Simulation summary

Q: What does RPBE give for Ir3Ni2Ru (space group P3m1)?
A: The average volume per atom is 13.6 A^3/atom.

Q: What does LDA give for BaZn2 (space group Imma)?
A: The density of states within about 0.2 eV of the Fermi energy is 0.680 states/eV per atom.

Q: What does HSE06@PBE give for a two-dimensional crystal of GaSb3Se4Te2 (+0.5% biaxial strain in its plane)?
A: The theoretical lowest direct band-gap energy E_dir is 0.903 eV.

Q: What does PET-OMat-S (machine-learned potential) give for GdO2 (space group Fm-3m) (at 4 GPa)?
A: The average volume per atom is 13.3 A^3/atom.

Q: What does PET-OMat-S (machine-learned potential) give for ordered Hf0.5Ti0.5Si2 (space group Amm2) (+1.5% uniaxial strain along [100])?
A: The average volume per atom is 15.5 A^3/atom.

Q: What does r²SCAN+rVV10 give for Pb4S2SeTe (space group Pm)?
A: The average volume per atom is 29.6 A^3/atom.

Q: What does GGA-PBE give for L11 CuPt (space group R-3m) (-2% uniaxial strain along [0001])?
A: The unit cell dimension a is 2.755 Å, the c-axis length is 12.70 Å, the ρ_calc is 15.44 g cm⁻³, the avg. NN distance rNN is 2.647 Å, the minimum first-shell coordination distance d_min of Cu is 2.647 Å and the d_max from Cu to its first coordination shell is 2.755 Å.
Experiment gives unstrained CuPt (L1_1 (rhombohedral, ordered), R-3m) a = 2.7, c = 12.9 Å. Experiment gives unstrained CuPt (hongshiite, R-3m) a density of 15.75 g/cm³.

Task: estimate the HSE03 result for AlCu2InO4 (space group P-3m1).
Answer: theoretical lowest direct band-gap energy E_dir 2.912 eV

Task: estimate the GGA-PBE result for CaO2SeSn (space group Amm2) (at 10 GPa) (remark: doubtful).
Answer: average volume per atom 16.4 A^3/atom

Q: What does GGA-PBEsol give for MnFePtNi (space group Pmmm) (-2.4% biaxial strain in the (001) plane)?
A: The average volume per atom is 11.9 A^3/atom.

Task: estimate the HSE06@PBE result for GeO6Si2 (space group C222) (+3% biaxial strain in the (010) plane, other dimensions held).
Answer: theoretical band gap 6.12 eV

Q: What does PET-OMAD-S (machine-learned potential) give for Li4Sb3Br3 (space group Cm)?
A: The lowest ω_opt(Γ) (< 0 if imaginary) is -84.03 cm^-1.